DFT results

With WC, we obtain for monoclinic RbH4VO2F4 (space group #15) a highest spin moment of any atom of 1.793 μ_B.
Calculations on a substitutional tin impurity at the arsenic site (SnAs) in hexagonal Zr6FeAs2 (space group #189) (1 out of 6) with MS1 yield a near-Fermi-level density of states (DOS, window half-width ≈ 0.4 eV) of 0.916 states/eV per atom.